First-principles data

Al3YN4 in Cm, Sr-for-Y substitution (Sr_Y), an ordered alloy / HSE06 (remark: not checked against measurements) / emission bandwidth at 300 K for electron capture by a center of charge 0 0.61 eV
ordered In0.5Al0.5P in P-4m2, Fe-for-Al substitution (Fe_Al) / DD-RSH-CAM (remark: this method missed its lab check on levels) / emission bandwidth at 300 K for electron capture by a center of charge 0 0.25 eV
rutile MgF2 in P42/mnm, vanadium (V, which isn't a vacancy) on Mg's site / HSE06 (remark: this method missed its lab check on levels) / PL FWHM (300 K, hole capture, initial charge 0) 0.83 eV
luzonite-type Ga0.75Al0.25As, Ti-for-Ga substitution (Ti_Ga), an ordered alloy / DD-RSH-CAM (remark: this method missed its lab check on levels) / PL FWHM (300 K, hole capture, initial charge -1) 0.20 eV